{"compound": "bare W(110) slab", "system": "reaction [C6H6N]* + TaCl5 → Cl* + [C6H6N]TaCl4* at a full inhibitor layer of aniline (bound by aniline → C6H6N* + ½ H2; 2.7 per nm²), 1.48 nm² cell", "method": "r²SCAN+rVV10", "remark": "an unconfirmed saddle", "reacting Ta-N distance at the transition state [Å]": 3.61, "reacting Ta-Cl distance at the transition state [Å]": 2.96, "reacting Cl-W distance at the transition state [Å]": 3.52, "reacting N-W distance at the transition state [Å]": 2.34}
{"compound": "bare Mo(110) slab", "system": "reaction [C5H14NSi]* + Ta(NtBu)(NMe2)3 → NMe2* + [C5H14NSi]Ta(NtBu)(NMe2)2* (Ta(NtBu)(NMe2)3 = (tert-butylimido)tris(dimethylamido)tantalum) at a full inhibitor layer of (dimethylamino)trimethylsilane (bound by SiMe3(NMe2) → SiC5H14N* + ½ H2; 2.0 per nm²), 1.54 nm² cell", "method": "r²SCAN+rVV10", "remark": "an unconfirmed saddle", "shorter active Ta-N distance in the transition state [Å]": 2.21, "d_long(Ta-N) of the reacting pairs at the TS [Å]": 3.53, "reacting N-Mo distance at the transition state [Å]": 5.08}